Computed values

compound	space group	system	method	mean biaxial stress (tension positive) [GPa]
scandium tantalate	P2_1/c	-3.6% biaxial strain in the (001) plane, other dimensions held	PBE	-16.53